[r²SCAN] Cu2Al2S3O (space group Pm) (remark: doubtful: the cell and its end members may not have kept one structure): energy of mixing ΔE_mix (reference states: CuAlO2 and CuAlS2, both in space group R-3m) = 123.7 meV per atom